Computed values

The initial uptake of Ge2H6 with no inhibitor on Si0.5Ge0.5(100)-(2×1), with one H on each dimer atom versus amorphous SiO2 with 4.1 OH per nm² (precursor at 10 Pa) was studied in transition-state theory on r²SCAN+rVV10 (no better than guessing on published processes) (remark: this method missed its lab check on sticking probabilities; first steps on ideal surfaces, not a film's selectivity; one patch of a glass that a learned potential made; the slab has a lower form; this approach missed its lab check on selectivity), where its log10 of the uptake rate on H-terminated SiGe over that on SiO2 (400 °C) equals -2.5, its log10 of the uptake rate on H-terminated SiGe over that on SiO2 (500 °C) equals -2.1 and its log10 of the uptake rate on H-terminated SiGe over that on SiO2 (600 °C) equals -1.8.